compound & symmetry & system & method & remark & result \\
\hline
Ag substitutional at the W site of freestanding single-layer 2H-WS$_2$ & - & - & rev-vdW-DF2 & such values missed their lab check & transition level ε(+/0) measured from the VBM 0.25 eV; transition level ε(+/0) measured down from the CBM 1.62 eV; vacuum-aligned ε(+1/0) -5.68 eV; transition level ε(0/−) measured from the VBM 1.19 eV; transition level ε(0/−) measured down from the CBM 0.68 eV; vacuum-aligned ε(0/-1) -4.74 eV \\
wurtzite CdSe & - & interstitial silicon atom & r²SCAN+rVV10 with HSE06 band edges & a lower state may be missing; spin-orbit coupling matters here, and is left out & transition level ε(2+/0) measured from the VBM 1.40 eV; transition level ε(2+/0) measured down from the CBM 0.18 eV \\
hafnon (HfSiO$_4$) & - & interstitial chlorine atom & DD-RSH-CAM & a lower state may be missing; this method missed its lab check & transition level ε(+/0) measured from the VBM 3.58 eV; transition level ε(+/0) measured down from the CBM 5.29 eV; transition level ε(0/−) measured from the VBM 3.85 eV; transition level ε(0/−) measured down from the CBM 5.01 eV \\
C & Fd-3m & interstitial N, in its lowest form at each charge & r2SCAN & - & transition level ε(0/−) measured from the VBM 3.49 eV; ∂(ε(0/-1) − E$_{VBM}$)/∂P 1 meV/GPa; rate of change with pressure of E$_C$ − E$_T$ for the (0/-1) level 4 meV/GPa \\
O2 on S's site in free-standing monolayer 1T-HfS2 & - & - & r²SCAN+rVV10 & the carrier is lower when delocalised; the same atoms are lower as another defect; one charge is never the lowest in HSE06 (negative U); such values missed their lab check & transition level ε(2+/+) measured from the VBM -0.21 eV; transition level ε(2+/+) measured down from the CBM 1.83 eV; vacuum-aligned ε(+2/+1) -6.92 eV; transition level ε(+/0) measured from the VBM -0.52 eV; transition level ε(+/0) measured down from the CBM 2.14 eV; vacuum-aligned ε(+1/0) -7.23 eV \\
adsorbed Cl atom (Cl_ad) on free-standing monolayer 1T-ZrSe$_2$ & - & - & dielectric-dependent range-separated hybrid r²SCAN & such values missed their lab check & transition level ε(+/−) measured from the VBM 0.57 eV; transition level ε(+/−) measured down from the CBM 1.25 eV; vacuum-aligned ε(+1/-1) -5.92 eV \\
rhombohedral LaAlO$_3$ & - & carbon-on-aluminum substitution & r²SCAN with HSE06 band edges & r2SCAN misplaces the host's 4f levels; the host's gap may be too narrow; this method missed its lab check & transition level ε(+/0) measured from the VBM 3.94 eV; transition level ε(+/0) measured down from the CBM 1.38 eV; transition level ε(0/−) measured from the VBM 4.40 eV; transition level ε(0/−) measured down from the CBM 0.92 eV \\
alpha-quartz GeO$_2$ & - & interstitial silicon atom & r²SCAN with HSE06 band edges & a lower state may be missing; an unsure finite-size correction; a charge may not be stable; the host's gap may be too narrow; the carriers probably lie mostly on the host's atoms; the guest may have taken a host atom's site & transition level ε(4+/3+) measured from the VBM 1.47 eV; transition level ε(4+/3+) measured down from the CBM 4.02 eV; transition level ε(3+/2+) measured from the VBM 1.66 eV; transition level ε(3+/2+) measured down from the CBM 3.82 eV \\
zinc-blende GaAs & F-43m & niobium-on-gallium substitution & r²SCAN with HSE06 band edges & spin-orbit coupling matters here, and is left out; less sure for a partly filled d or f shell & transition level ε(+/0) measured from the VBM 0.29 eV; transition level ε(+/0) measured down from the CBM 1.06 eV \\
O interstitial in amorphous In-Ga-Zn-O (In:Ga:Zn = 5:1:6) & - & at a site where it rests at charge 0 as a peroxide ion, with O bonded to Zn at 2.15 Å, In at 2.26 Å, Zn at 2.45 Å, and O bonded to Zn at 2.01 Å, In at 2.23 Å, Ga at 2.32 Å & HSE06 (relaxed in HSE06) & a learned potential made the glass; not checked against measurements, and a related check on crystals missed; one site in one model & transition level ε(0/2−) measured from the VBM 1.72 eV \\
Cr on W's site in free-standing monolayer 2H-WSe2 & - & - & dielectric-dependent range-separated hybrid r²SCAN & a charge is only barely stable; such values missed their lab check & transition level ε(+/0) measured from the VBM 0.09 eV; transition level ε(+/0) measured down from the CBM 2.49 eV; vacuum-aligned ε(+1/0) -5.68 eV \\
2H-AlN & - & palladium-on-aluminum substitution, in its lowest form at each charge & DD-r²SCAN & not checked against measurements & transition level ε(+/0) measured from the VBM 1.50 eV; ∂(ε(+1/0) − E$_{VBM}$)/∂P 11 meV/GPa; rate of change with pressure of E$_C$ − E$_T$ for the (+1/0) level 32 meV/GPa \\
an adatom of W on free-standing monolayer h-BN & - & - & rev-vdW-DF2 & such values missed their lab check & transition level ε(+/0) measured from the VBM 1.02 eV; vacuum-aligned ε(+1/0) -4.95 eV; transition level ε(0/−) measured from the VBM 3.80 eV; vacuum-aligned ε(0/-1) -2.17 eV \\
4H-SiC & - & phosphorus–hydrogen complex (P$_\text{Si}$–H$_\text{i}$), on the quasi-cubic site of Si, net spin 0 μB at charge +2 and 1 μB at charge +1, in a metastable form at charge +1 & r2SCAN & one charge is never the lowest (negative U); it has rearranged away from the named sites; the pair isn't bound at some charges; this method missed its lab check & transition level ε(2+/+) measured from the VBM 1.74 eV; transition level ε(2+/+) measured down from the CBM 0.87 eV \\
cobalt interstitial in amorphous CaMgSi$_2$O$_6$ & - & mean over cells' lowest sites & r2SCAN & not checked against measurements; a learned potential made the glass & transition level ε(3+/2+) measured from the VBM 0.45 eV; transition level ε(2+/+) measured from the VBM 2.86 eV; transition level ε(+/0) measured from the VBM 3.41 eV; transition level ε(0/−) measured from the VBM 3.92 eV \\
cubic BAs & F-43m & interstitial chromium atom & HSE06 & a lower state may be missing; less sure for a partly filled d or f shell; this method missed its lab check & transition level ε(+/0) measured from the VBM 1.06 eV; transition level ε(+/0) measured down from the CBM 0.77 eV \\